MnFe$_5$ [Amm2, #38] / DFT (r2SCAN) / calculated density: 7.34 g/cc / ΔE vs. competing phases: 150 meV/atom / cohesive energy of the solid: 4.28 eV atom⁻¹ / total density of states (TDOS) at E$_F$: 0.71 per eV per atom
β-molybdenum diboride(01$\bar{1}$5) slab / r2SCAN+rVV10 / E$_{vac}$ − E$_F$: 4.52 eV